Calculated properties

optB88-vdW run on tetragonal Al1 Cu1 O2 (P4/mmm) finished: DOS within ~0.2 eV of EF = 0.231 states/eV per atom, mean carrier speed at the Fermi energy = 1.798 10⁵ m/s
DFT (LDA) run on hexagonal Cd1 N2 Si1 (P-6m2) finished: DOS within ~0.2 eV of EF = 0.373 states/eV per atom, mean carrier speed at the Fermi energy = 4.323 10⁵ m/s
TPSS run on tetragonal As1 Au1 Cu2 Te4 (P-42m) finished: DOS within ~0.2 eV of EF = 0.555 states/eV per atom
DFT-PBEsol run on Co3Pt2Ni3 (P4mm) finished: DOS within ~0.2 eV of EF = 1.109 states/eV per atom, spin polarization P close to the Fermi level = -63.20 %, highest spin moment of any atom = 1.865 μ_B
r2SCAN+rVV10 run on tetragonal Fe1 Mn1 Ta2 (P4/mmm) finished: DOS within ~0.2 eV of EF = 0.572 states/eV per atom, mean carrier speed at the Fermi energy = 3.959 10⁵ m/s, spin polarization P close to the Fermi level = 57.67 %, highest spin moment of any atom = 1.354 μ_B
DFT-PBE run on Au (Fm-3m), +1.6% uniaxial strain along [001], other dimensions held finished: DOS within ~0.2 eV of EF = 0.296 states/eV per atom, mean carrier speed at the Fermi energy = 13.23 10⁵ m/s, E_strain = 2.096 meV atom⁻¹, uniaxial normal stress (compression negative) = 2.327 GPa
DFT-PBEsol run on tetragonal Co2 Ni1 Si6 (I4/mmm), -2% equibiaxial strain in (001) finished: DOS within ~0.2 eV of EF = 0.232 states/eV per atom, E_strain = 7.436 meV atom⁻¹, average of the two in-plane principal stresses (tension taken as positive) = -4.636 GPa
DFT-PBE run on Ge1 Pb1 Sn1 Te4, two-dimensional structure, strained +1.6% along both in-plane axes finished: DOS within ~0.2 eV of EF = 0.515 states/eV per atom
AM05 run on monoclinic Ni1 Pd1 Pt2 Si4 (Pm), P = 12 GPa finished: DOS within ~0.2 eV of EF = 0.259 states/eV per atom
DFT-PBEsol run on rhombohedral Mo1 Nb1 P3 Ta1 (R3), -1.6% equibiaxial strain in (10-10) finished: DOS within ~0.2 eV of EF = 0.399 states/eV per atom, E_strain = 10.06 meV atom⁻¹, average of the two in-plane principal stresses (tension taken as positive) = -6.626 GPa
rev-vdW-DF2 run on orthorhombic Ni1 Ru3 (Pmmm), P = 2.5 GPa finished: DOS within ~0.2 eV of EF = 1.236 states/eV per atom, mean carrier speed at the Fermi energy = 3.720 10⁵ m/s
DFT-r2SCAN run on PbAl2SnO6 (P4/mmm) finished: DOS within ~0.2 eV of EF = 0.185 states/eV per atom